First-principles data

With MACE-MPA-0 (machine-learned potential), we obtain for the InGaPSb(11-20) surface in #156 (8.4 Å thick layer) a γ_surf of 0.42 J m-2.

Calculations on the half-Heusler ScNiSb(110) surface in #216 (10.7 Å thick layer) with r2SCAN (remark: doubtful: it includes the strain energy of another functional's geometry) yield a γ_surf of 1.53 J m-2.

With MACE-MPA-0 (machine-learned potential), we obtain for the Co3Cu2(001) surface in #71 (6.3 Å thick layer) a γ_surf of 1.57 J m-2.

With r2SCAN, we obtain for the antifluorite diiridium phosphide(111) surface (16.1 Å thick layer) (remark: doubtful: it includes the strain energy of another functional's geometry) a γ_surf of 2.04 J m-2.

Calculations on a neutral Ti vacancy in TiSnSe4 in P-3m1 (24-atom cell) with PBE+D3(BJ) yield an average nearest-neighbor outward relaxation at the defect site of -0.097 angstrom and a maximum host-atom displacement Δr_max of 0.656 angstrom.

Calculations on the neutral O self-interstitial (O_i) in Zr3O in #182 (Zr-rich case, periodic cell with 24 atoms) with PBEsol yield a defect formation energy of 0.34 eV.

With r2SCAN, we obtain for a nanosheet of In2SbBi in #99 (1L nanosheet) a work function Φ of 4.81 eV.

In experiments on bulk AlAs (F-43m), the smallest direct gap is 3.02 eV. Calculations on the zinc blende aluminium arsenide(110) surface in #216 (8.1 Å thick layer) with HSEsol yield a computed minimum direct band gap of 2.302 eV.

Calculations on CdSn2CuO4 in #99 with PBE+D3(BJ) yield a computed band gap of 0.00 eV.

Calculations on YLuSc2O6 in #146 with PBEsol yield a formation energy of -3.56 eV per atom.

Calculations on substitutional Pt (PtPd) in fcc palladium (1 in every 27 substituted) with SevenNet-l3i5 (machine-learned potential) yield a substitution energy E_sub of -0.14 eV.

Calculations on Ta2W3N5 in #187 with PBE yield a lattice parameter a of 2.910 angstrom and a lattice constant c of 14.46 angstrom.

With MEAM (force field), we obtain for Ti3Co in Pm-3m (remark: doubtful: the cell is unstable against strain in DFT) a bulk elastic modulus of 133 GPa.

With PBEsol, we obtain for the (110) surface of rock-salt InN in Fm-3m (11.5 Å film) a γ_surf of 1.68 J m-2.

As measured, bulk TiO2 (anatase, I41/amd) has a band gap of 3.23 eV. With WC, we obtain for the baddeleyite-type titanium(IV) oxide(001) surface (7.5 Å thick layer) a computed band gap of 2.79 eV.

With PBE, we obtain for ScGe2SbTe5 in P3m1 a computed largest energy gap near the Fermi level of 0.484 eV and a computed energy of the lowest unoccupied state relative to the highest occupied state of 0.484 eV.